Si in Fd-3m, #227, lattice Si atom given an initial recoil energy, T = 0 K, 144 atoms, CN = 4 (Si), initial velocity along [-0.46 -1 -0.53], 60° off the PKA→bonded neighbor vector, impact parameter b = 0.8 Å to Si 4.4 Å ahead by r2SCAN molecular dynamics (remark: not checked against measurements; may be too low, as the damage wasn't relaxed; from the kinematics of one head-on collision with a free atom) => minimum Xe ion energy to give the threshold recoil (for any lasting damage) 21.5 eV, minimum electron energy to give the threshold recoil (for any lasting damage) 141 keV